First-principles data

Compound  Case  Method  Remark  Upper-limit log10 k (k in s⁻¹) at 300 °C with 100 Pa of N2 as bath gas
the gas-phase reaction CH3CCC(CH3)O → CH3CCCO + CH3  -  a collision-limit estimate on r²SCAN-D4//PBE0-D3(BJ) with Lindemann falloff  not checked against measurements  -9.1
gas-phase reaction Al(C2H5)2(dmap) → Al(CH3NCH2CH(CH3)O)(C2H5)2 + CH3  dmap: 1-dimethylamino-2-propoxide  a collision-limit estimate on r²SCAN-D4//PBE0-D3(BJ) with Lindemann falloff  not checked against measurements  -5.0
gas-phase reaction AlBr → Al + Br  -  a collision-limit estimate on CCSD(T)//PBE0-D3(BJ) with Lindemann falloff  not checked against measurements  -32.2
gas-phase reaction Br2 → 2 Br  -  a collision-limit estimate on ωB97M(2)//PBE0-D3(BJ) with Lindemann falloff  not checked against measurements  -9.6
gas-phase reaction CH3CH(CH3)NCHCHNC(CH2)CH3 → CH3CHNCHCHNC(CH2)CH3 + CH3  -  a collision-limit estimate on ωB97M(2)//PBE0-D3(BJ) with Lindemann falloff  not checked against measurements  -8.9
gas-phase reaction MoCp(CO)2(NO) → MoCp(CO)(NO) + CO  -  a collision-limit estimate on ωB97M(2)//PBE0-D3(BJ) with Lindemann falloff  not checked against measurements; a ground state's spin is unsure  -1.0
gas-phase reaction Rh(EtCp)(cod) → Rh(cyclo[C(CH2)CHCHCHCH])(cod) + CH3  cod: 1,5-cyclooctadiene  a collision-limit estimate on ωB97M(2)//PBE0-D3(BJ) with Lindemann falloff  not checked against measurements  -11.7
gas-phase reaction HfCpCl3 → HfCpCl2 + Cl  -  a collision-limit estimate on ωB97M-V//PBE0-D3(BJ) with Lindemann falloff  not checked against measurements  -26.6